## CH3CH(CH3)OH* → CH3CH(CH3)O* + H* step on the (0001) facet of Ru precovered with 1.3 DMPD per nm², 1.59 nm² cell, dmpd: 2,4-dimethylpentadienyl
rev-vdW-DF2 results
O-H distance in the transition state (breaking bond): 1.42 Å
magnitude of the transition state's imaginary frequency (rigid slab): 1160 cm-1
net Bader charge on the adsorbate in the transition state: -0.40 e
zero-point correction to the forward barrier: -0.23 eV